monoclinic HfO2 in P21/c, Si on Hf's site, net spin 0 μB at charge 0 and 1 μB at charge -1, in a metastable form at charge 0
functional: r2SCAN
remark: the host also self-traps holes; such energies were too low in their lab check
photon energy of vertical emission on hole capture at charge -1, if radiative: 1.90 eV